We ran ωB97X-D3(BJ) on the gas-phase oxidative addition Pt(CH3)2(cod) + H2S → PtH(CH3)2(cod)(SH) (cod: 1,5-cyclooctadiene) (remark: the path may end in a higher isomer of the product) and found that its Hirshfeld charge of the platinum atom in the product is 0.46 e.